Computed values

Q: What does GGA-PBEsol give for substitutional S on the Ni site at the coincidence-site interface of Si-terminated NiSi2(111) and Ta-terminated WC-structured TaN(0001) (solute coverage 1 atom per 0.88 nm², 7:12 coincidence cell, 10.9° rotation, TaN strained -1% and -1%) (remark: the same calculation in r2SCAN missed its lab check; an idealized interface, with no sites tried inside the TaN; the conductor would break within itself first)?
A: The Rice-Wang ΔW_sep per solute, solute retained on the cleaved TaN surface (< 0 embrittling) is -3.14 eV.

Q: What does RPBE give for In-doped Σ3 (112)[1-10] symmetric tilt grain boundary of fcc Rh (solute concentration at the boundary of 1 atom/0.71 nm²) (remark: only its sign in r2SCAN was checked against measurements)?
A: The ΔW_sep per solute atom (Rice-Wang), solute at the most stable site of either fracture surface, negative for embrittlement is -1.12 eV.